Calculated properties

## rhombohedral C₆H₁₈Cr₂N₁₂ in R-3, at 4 GPa
HSE06 results
magnetic moment: 0.16 Bohr magnetons per atom

## triclinic C₁₄H₂₂CuN₄ in P-1
PBEsol+SOC results
magnetic moment: 0.02 Bohr magnetons per atom

## rhombohedral CrTi₄N₅ in R-3m
r2SCAN results
magnetic moment: 0.24 Bohr magnetons per atom

## cubic MoRb₄S₄ in P-43m, +2.4% shear strain between [110] and [001]
rSCAN results
magnetic moment: 0.22 Bohr magnetons per atom

## orthorhombic Zn₃Co₂Fe in Cmmm
r2SCAN results
magnetic moment: 0.92 Bohr magnetons per atom

## monoclinic MnSn₂Te₄ in C2/m, spins up-up-down
HSE06 results
magnetic moment: 0.18 Bohr magnetons per atom

## CrBrI2 in Amm2
N12-SX results
remark: not the ground state
magnetic moment: 0.75 Bohr magnetons per atom

## orthorhombic TiSc₂Ge in Cmcm
LDA+SOC results
magnetic moment: 0.54 Bohr magnetons per atom

## tetragonal Al₅FeCr₄ in P4/mmm, on the lattice of Ti4FeAl5
PBEsol results
magnetic moment: 1.20 Bohr magnetons per atom

## tetragonal Mn₂BaGe₂ in I4/mmm, spins alternating (001) planes
r2SCAN results
remark: doubtful: it relaxed to a cell whose proportions differ from the given one's by over 8%
magnetic moment: 0.00 Bohr magnetons per atom

## U3RuRh2Sn3 in P-6, +1% biaxial strain in the (0001) plane
r2SCAN results
remark: doubtful
magnetic moment: 0.70 Bohr magnetons per atom

## tetragonal Ga₂Co₄TaMg in P4/mmm, +1.5% uniaxial strain along [110]
PBEsol results
magnetic moment: 0.12 Bohr magnetons per atom

## monoclinic CrRbSe₂ in C2/c
HSE06 results
magnetic moment: 0.00 Bohr magnetons per atom

## monoclinic CoCuP₂O₇ in C2, at 8 GPa
r2SCAN0 results
remark: doubtful
magnetic moment: 0.36 Bohr magnetons per atom

## Mn2AlZn in P4/mmm
r2SCAN+SOC results
magnetic moment: 1.55 Bohr magnetons per atom

## trigonal PtPdMnO₆ in P-31c
HSE06 results
magnetic moment: 0.33 Bohr magnetons per atom

## tetragonal NiCoCaGe₂ in P4₂/mmc
HSE06 results
magnetic moment: 0.32 Bohr magnetons per atom

## rhombohedral Cr₃TaS₈ in R-3m, spins up-up-down
HSE06 results
magnetic moment: 0.20 Bohr magnetons per atom

## orthorhombic Al₅Co₆Si in Cmmm
BLYP results
magnetic moment: 0.12 Bohr magnetons per atom

## tetragonal ZnMn₃La₂Si₄ in P-4m2
r2SCAN results
magnetic moment: 0.81 Bohr magnetons per atom

## orthorhombic AlTiO₃ in Pnma, +3% biaxial strain in the (001) plane
WC results
magnetic moment: 0.20 Bohr magnetons per atom

## Fe3Al2Si in P-3m1
PBEsol results
magnetic moment: 0.15 Bohr magnetons per atom

## cubic CoFeTiGe in F-43m, on the lattice of CrFeCoGe
PBEsol results
magnetic moment: 0.25 Bohr magnetons per atom

## Co7NiGe4 in C2/m
HSE06 results
remark: doubtful: the cell isn't fully relaxed
magnetic moment: 0.82 Bohr magnetons per atom

## monoclinic AgNiF₄ in C2/m, on the lattice of PdAgF4
PBEsol+SOC results
magnetic moment: 0.17 Bohr magnetons per atom

## tetragonal Ni₂CoPt₁₂ in I4/m
PBEsol results
magnetic moment: 0.38 Bohr magnetons per atom

## trigonal AlFeCu₂O₄ in P-3m1
PBEsol results
magnetic moment: 0.13 Bohr magnetons per atom

## rhombohedral Ni₃Co₃Ru in R3m
PBEsol results
magnetic moment: 0.88 Bohr magnetons per atom

## trigonal CuCo in P3m1
optB88-vdW results
magnetic moment: 0.76 Bohr magnetons per atom

## tetragonal Fe₉PdMn₂ in P4/mmm
PBEsol results
magnetic moment: 1.84 Bohr magnetons per atom

## monoclinic BiNiF₅ in C2/c, spins up-down-up-down
PBEsol results
magnetic moment: 0.00 Bohr magnetons per atom

## monoclinic V₂HfTe₄ in Cm
MVS results
magnetic moment: 0.00 Bohr magnetons per atom